With r2SCAN meta-GGA, we obtain for PdK2Te2 (Cmc2_1) (remark: doubtful) a reflectance R at λ = 589 nm of 42.42 % and an extinction coefficient κ (λ = 589 nm) of 2.261.
With revTPSS, we obtain for PtCu3 (Pmm2) a reflectance R at λ = 589 nm of 62.84 %, a refractive index at 589 nm of 2.468, an extinction coefficient κ (λ = 589 nm) of 3.813, a refractive index at 193 nm of 1.335 and an extinction coefficient κ (λ = 193 nm) of 1.639.
With GGA-PBEsol, we obtain for Al3NiPt2 (Ibam) a reflectance R at λ = 589 nm of 65.30 %, a refractive index at 589 nm of 2.639, an extinction coefficient κ (λ = 589 nm) of 4.144, a refractive index at 193 nm of 1.098 and an extinction coefficient κ (λ = 193 nm) of 1.823.
With r2SCAN meta-GGA, we obtain for Sn2BiSbTe5 (P1) a reflectance R at λ = 589 nm of 60.88 %, a refractive index at 589 nm of 3.928, an extinction coefficient κ (λ = 589 nm) of 3.984, a refractive index at 193 nm of 1.351 and an extinction coefficient κ (λ = 193 nm) of 1.324.
Calculations on Al2RhV5 (P-4m2) with GGA-PBEsol yield a reflectance R at λ = 589 nm of 61.17 %, a refractive index at 589 nm of 3.371, an extinction coefficient κ (λ = 589 nm) of 3.952, a refractive index at 193 nm of 1.214 and an extinction coefficient κ (λ = 193 nm) of 2.058.
Calculations on TaHfSi4C6 (Cm) with SG4 yield a reflectance R at λ = 589 nm of 30.34 %, a refractive index at 589 nm of 3.372, an extinction coefficient κ (λ = 589 nm) of 0.497, a refractive index at 193 nm of 2.171 and an extinction coefficient κ (λ = 193 nm) of 1.606.
With mBEEF, we obtain for Ga2B2N3As (P3m1) a reflectance R at λ = 589 nm of 73.36 %, a refractive index at 589 nm of 0.697, an extinction coefficient κ (λ = 589 nm) of 2.753, a refractive index at 193 nm of 1.459 and an extinction coefficient κ (λ = 193 nm) of 1.931.
With GGA-PBEsol, we obtain for 1T-PdSe2 (under uniaxial strain of +2% in the [1-100] direction) a reflectance R at λ = 589 nm of 74.52 %, a refractive index at 589 nm of 2.243, an extinction coefficient κ (λ = 589 nm) of 4.970, a refractive index at 193 nm of 1.634 and an extinction coefficient κ (λ = 193 nm) of 1.069.